Computed values

ωB97X-D3(BJ) run on reactant complex (RC) for the ligand-exchange reaction NiCl2 + AlH(CH3)2 → NiHCl + Al(CH3)2Cl in the gas phase, triplet finished: net spin population on the first reactant fragment = 1.89